compound, symmetry, system, functional, remark, result
BiRh2Te3, P2_1/m, -, r2SCAN, -, shear modulus μ 33 GPa; Young modulus 86 GPa
Bi3TeS2, P-3m1, (0001) face, r²SCAN+rVV10, -, surface energy per unit area 0.1 J/m2
K5Bi4SbSe2S8, R-3m, -, r²SCAN+rVV10, -, shear modulus μ 26 GPa; Young modulus 65 GPa
magnesium dichromate, R-3m, -, r2SCAN, -, clamped-ion permittivity ε_∞ computed with the r2SCAN functional 2.80
CsKSn2O3, R-3m, -, r²SCAN+rVV10, -, volumetric mass density 4.68 g cm⁻³; formation energy with respect to competing phases 42 meV/atom; E_coh 4.05 eV per atom
FeAs2O4, P42/mbc, -, r²SCAN+U+rVV10, -, computed VBM–CBM gap 2.2 eV
CaInGaO4, Pnma, -, HSE06, -, computed VBM–CBM gap 3.9 eV
In4ZrSe2S6, R3m, -, r²SCAN+rVV10, -, shear modulus μ 22 GPa; Young modulus 59 GPa
CeZr2C2N, P4/nmm, -, r2SCAN, -, heat of formation -1.2 eV per atom
La6MgAl3AsSe13, P3, -, HSE06, -, computed smallest valence-to-conduction band separation at the same k-point 2.54 eV; computed band gap with SOC 2.31 eV
LiMg15Al2Te18, P-1, -, r2SCAN, -, heat of formation -1.0 eV per atom
Ni2Ir3Zn3, P4/mmm, -, PBEsol, -, computed VBM–CBM gap 0.0 eV
CaHo4N4, P2/m, -, r2SCAN, -, volumetric mass density 8.51 g cm⁻³; formation energy with respect to competing phases 113 meV/atom; DOS at the Fermi level 0.17 per eV per atom
Li2Ni2B, Pbam, -, r2SCAN, -, volumetric mass density 4.32 g cm⁻³; E_coh 3.94 eV per atom; DOS at the Fermi level 0.216 per eV per atom
K2MoO(O2)F4, Cmc21, -, "derived from HSE06, and from the study of self-trapping (r²SCAN+rVV10, with the carrier's self-interaction removed), with any spin-orbit correction", -, computed separation of the self-trapped hole level from the CBM (any SOC correction included in the gap) 1.26 eV
TiNb2S6, P3m1, -, r²SCAN+rVV10, -, shear modulus μ 30 GPa; Young modulus 74 GPa
Ti5Nb4Pt6B18, P-3m1, -, r2SCAN, -, heat of formation -0.8 eV per atom
W9TlAs2, P4/mmm, -, r2SCAN, -, mean atomic volume 17 Å³/atom
ordered Ba1.5Sr0.5C3, Pm, N atom occupying a C lattice site (N_{C}), "derived from HSE06, and from a hydrogen-like model (on r²SCAN+rVV10's band mass), and from the study of a defect (r²SCAN+rVV10, against HSE06's band edges)", -, formation energy of the donor in its ionized state for E_F at the bottom of the conduction band 0.38 eV
Nb5S6F6, C2/c, -, r²SCAN+rVV10, -, volumetric mass density 4.30 g cm⁻³; formation energy with respect to competing phases 99 meV/atom; E_coh 5.49 eV per atom; DOS at the Fermi level 0.38 per eV per atom
C40 HfSn2, -, -, HSE06, -, heat of formation -0.3 eV per atom
Ti2AgN, P-3m1, (0001) face, r2SCAN, "on (0001), next to Ag", r2SCAN activation energy for H2O dissociation from the gas phase 1.19 eV; r2SCAN H2O* dissociation barrier 1.49 eV; r2SCAN transition-state energy for H2O dissociation 1.19 eV
CuScS2, P3m1, (11-20) face, r2SCAN, -, surface energy per unit area 0.7 J/m2
CaMnP4O12, C2/c, -, r²SCAN+U, -, volumetric mass density 2.83 g cm⁻³; formation energy with respect to competing phases 1 meV/atom